DFT results

[DFT (r2SCAN)] TlCdCrCl6 (11-20) surface (P312), film thickness 13.0 Å: ionization potential = 7.17 eV
[r2SCAN+D4] Cs2Rb2OAt2 (100) surface (I4/mmm), film thickness 11.3 Å: ionization potential = 2.89 eV
[DFT (r2SCAN)] Mo2SSeTe2, sheet (remark: doubtful): ionization potential = 5.35 eV
[DFT (PBEsol)] scheelite HfGeO4 (101) surface, film thickness 8.8 Å: ionization potential = 6.25 eV
[DFT (r2SCAN)] CsRbTe3 (Cmc21), (110) surface, 6.8 Å film: ionization potential = 4.02 eV
[rev-vdW-DF2] CoSbS3 (C2/m), two-dimensional (2D) nanosheet, 1L nanosheet: ionization potential = 5.39 eV
[HSE12] IrSb2 (P21/c), (010) surface, 6.6 Å film: ionization potential = 4.93 eV
[HSEsol] InSbS2Se (P2_1/m), two-dimensional (2D) nanosheet, 2L: ionization potential = 6.26 eV
[HSEsol] Cs2NiH4 (100) surface (I4/mmm), film thickness 12.2 Å: ionization potential = 4.12 eV
[hybrid DFT (HSE06)] ScCuOS (101) surface (P4/nmm), film thickness 9.9 Å: ionization potential = 5.07 eV
[HISS+SOC] Mg2STe (11-20) surface (R3m), film thickness 10.6 Å: ionization potential = 6.17 eV
[DFT-LDA] BeCu2Br4 (I-42m), (100) surface, 14.0 Å film: ionization potential = 5.94 eV
[HISS] Sr2Sn, slab model of the (001) surface, ca. 10 Å thick, outermost strontium exchanged for calcium: ionization potential = 3.00 eV
[DFT (PBEsol)] BaZnOS (100) surface (Pca2_1), film thickness 12.5 Å: ionization potential = 4.31 eV
[r2SCAN-L] SnS (001) surface (P4/nmm), film thickness 11.8 Å: ionization potential = 4.58 eV [measured: SnS (Pnma): ionisation energy 4.71 eV (single crystal, 300 K, XPS)]
[HISS] BaMgS2 (001) surface (Pnma), film thickness 20.7 Å: ionization potential = 6.76 eV
[r2SCAN+D4] AgCd2GaSe4 (Cm), (010) surface, 8.4 Å film: ionization potential = 5.73 eV
[hybrid DFT (HSE06)] double perovskite Sr2YSbO6 (010) surface, film thickness 11.7 Å: ionization potential = 6.57 eV
[hybrid DFT (HSE06)] Mg2Cd3Se2Te3 (100) surface (Imm2), film thickness 8.9 Å (remark: doubtful: the cells may differ in a second way, such as a distortion that only some of them made, so their differences needn't come from the stated change): ionization potential = 6.00 eV
[DFT (r2SCAN)] FrNa2AsS4 (100) surface (I-42m), film thickness 7.2 Å: ionization potential = 5.75 eV
[DFT (PBEsol)] Ag2PdF4 (P21/c), (010) surface, 13.1 Å film: ionization potential = 5.91 eV
[DFT-LDA] ZnSe (100) surface (P4_2/mnm), film thickness 10.3 Å: ionization potential = 6.01 eV [measured: ZnSe (F-43m): ionisation energy 6.82 eV (vacuum-cleaved surface)]
[rVV10] ThOPo (P4/nmm), two-dimensional (2D) nanosheet, 1L nanosheet: ionization potential = 5.23 eV
[DFT-LDA] Hg3STe2 (010) surface (Cmc2_1), film thickness 3.8 Å: ionization potential = 5.43 eV
[DFT (PBEsol)] MgPb4Se5 (100) surface (C2/m), film thickness 18.3 Å: ionization potential = 4.39 eV
[TASK] hexagonal La2O3 (10-11) surface (P-3m1), film thickness 11.8 Å: ionization potential = 1.78 eV
[r2SCAN+D3(BJ)] LiScI4 (C2/m), two-dimensional (2D) nanosheet, 4L: ionization potential = 6.40 eV
[DFT (r2SCAN)] Mg3ZnO4 (100) surface (Imm2), film thickness 8.7 Å: ionization potential = 5.29 eV
[PBEsol+D3(BJ)] Ga2TeSe (C2/m), two-dimensional (2D) nanosheet, 1L nanosheet: ionization potential = 5.27 eV
[DFT (r2SCAN)] SrNbNO2 (100) surface (I4cm), film thickness 11.1 Å: ionization potential = 5.09 eV
[DFT (r2SCAN)] AgCl (11-20) surface (R3m), film thickness 10.4 Å: ionization potential = 6.75 eV [measured: AgCl (Fm-3m): ionisation energy 6 eV (photoemission threshold)]
[PBEsol+D3(BJ)] K2MgSnTe4 (100) surface (I-42m), film thickness 4.3 Å: ionization potential = 5.46 eV